Computed values

Formula, Symmetry, Case, Functional, Remark, Result
4H-SiC, P63mc, "Al on Si's site next to vanadium (V, which isn't a vacancy) on Si's site, 4H polytype, charge 0, on the Si site with 4 C at 1.89 to 1.90 Å and the Si site with 4 C at 1.88 to 1.89 Å, atom: Al with 4 C at 1.96 to 2.03 Å, part of the defect", HSE06 ΔSCF on r2SCAN geometries, "such values missed their lab check, which had only other elements", Al 2p core-level binding energy shift relative to substitutional Al on the Si site in charge state -1 0.62 eV
amorphous Al2O3 film with TaN(001) top and bottom electrodes and 4.8 × 10¹⁴ cm⁻² of extra oxygen, -, Al atom (bonded to 5 O at 1.90 to 1.97 Å and 1 F at 1.91 Å; bonded to the added F; 4.0 Å into the amorphous Al2O3 from the electrode's outer plane) at F on O's site (2.1 Å into the amorphous Al2O3 from the electrode's outer plane) in a stack, PBEsol ΔSCF on r2SCAN geometries, "atoms' shifts narrowly missed their lab check; one small model of the interface; the stack has a lower, rebuilt form; the frozen core made Al's shifts 12% off in test molecules", Al 2p core-level shift relative to the same atom in the defect-free structure 0.47 eV; initial-state term of ΔEB(Al 2p) relative to the same atom in the defect-free model 0.31 eV; final-state component of the Al 2p CLS vs. the same atom in the defect-free cell 0.16 eV